Calculated properties

Hf3ZrCAs3 (Amm2, #38) by r²SCAN (remark: doubtful: it includes the strain energy of another functional's geometry) -> heat of formation -1.1 eV per atom
L10 FeNi by PBE -> heat of formation -0.1 eV per atom
InAl2AsSb2 (P3m1) by MS2 -> heat of formation -0.2 eV per atom
Re2N3F3 (C2, #5) by PBE (remark: doubtful: it includes the strain energy of another functional's geometry) -> heat of formation -0.9 eV per atom
Cu4InGa3O8 (P-3m1, #164) by PBE -> heat of formation -1.2 eV per atom
Pb2HfNbO6 (P4/mmm) by vdW-DF-cx (remark: doubtful: it includes the strain energy of another functional's geometry) -> heat of formation -2.5 eV per atom
HfSi2CGe2 (Imm2) by PBE -> heat of formation 0.1 eV per atom
Ag4Rh2HgSi (R3m, #160) by r²SCAN (remark: doubtful: it includes the strain energy of another functional's geometry) -> heat of formation 0.1 eV per atom
In3PSb2 (P3m1, #156) by PBEsol -> heat of formation -0.1 eV per atom
CaMg2AsBi (P3m1, #156) by PBEsol -> heat of formation -0.7 eV per atom
SnZnS2 (Cm) by MACE-MPA-0+D3(BJ) (machine-learned potential) (remark: doubtful: it relaxed to a cell whose proportions differ from the given one's by over 8%) -> heat of formation -0.5 eV per atom
Ga2Al5As7 (C2), C2 order with 43% unlike pairs by MACE-MPA-0+D3(BJ) (machine-learned potential) -> heat of formation -0.4 eV per atom
ordered GaTe0.5Se0.5 (P3m1, #156) by rev-vdW-DF2 -> heat of formation -0.4 eV per atom
In3P2As (C222, #21) by LDA (remark: doubtful: it includes the strain energy of another functional's geometry) -> heat of formation -0.2 eV per atom
ZnSiN2 (P3m1, #156) by PBE+D3 (remark: doubtful: it includes the strain energy of another functional's geometry) -> heat of formation -0.6 eV per atom
TaW3S8 (P-6m2) by LDA (remark: doubtful: it includes the strain energy of another functional's geometry) -> heat of formation -1.1 eV per atom
YNiGe3 (Cmmm, #65) by PBE -> heat of formation -0.6 eV per atom
LiNO3 (R3m, #160) by revTPSS (remark: doubtful: it includes the strain energy of another functional's geometry) -> heat of formation -0.8 eV per atom [observed: LiNO3 (R-3c): formation enthalpy -115.47 kcal/mol (298 K)]
AlGaMgSe4 (R3m) by MACE-MPA-0 (machine-learned potential) -> heat of formation -0.8 eV per atom
Ga4TeSe2S (P3m1) by r²SCAN+D3(BJ) (remark: doubtful: it includes the strain energy of another functional's geometry) -> heat of formation -0.6 eV per atom
Ga4PAsSb2 (Cm, #8) by PET-OMAD-S (machine-learned potential) -> heat of formation -0.2 eV per atom
NbCu (R-3m) by revPBE (remark: doubtful: it includes the strain energy of another functional's geometry) -> heat of formation 0.3 eV per atom
Ta3Al5 (Pmmm, #47) by LAK (remark: doubtful: it includes the strain energy of another functional's geometry) -> heat of formation -0.3 eV per atom
ordered InAs0.625Sb0.375 (Pm, #6) by PBE -> heat of formation -0.2 eV per atom
B5NP2As2 (R3m) by r²SCAN+rVV10 (remark: doubtful: it includes the strain energy of another functional's geometry) -> heat of formation -0.1 eV per atom
HgCdSeTe (R3m, #160) by MACE-MPA-0 (machine-learned potential) -> heat of formation -0.4 eV per atom
ZrSiC2 (P63mc, #186) by r²SCAN+rVV10 -> heat of formation -0.1 eV per atom
SnMg3Hf4O12 (Im-3, #204) by PBEsol -> heat of formation -3.1 eV per atom
CoNbS4 (P-6m2, #187) by PBE+D3(BJ) -> heat of formation -0.7 eV per atom
TaTi2NbSi8 (Amm2, #38) by PET-OMAD-S (machine-learned potential) -> heat of formation -0.6 eV per atom
Al3Sn (Pm-3n) by PBE -> heat of formation 0.2 eV per atom
CsRbPb2Br6 (P4/mmm) by PBE+D3(BJ) (remark: doubtful: it includes the strain energy of another functional's geometry) -> heat of formation -1.6 eV per atom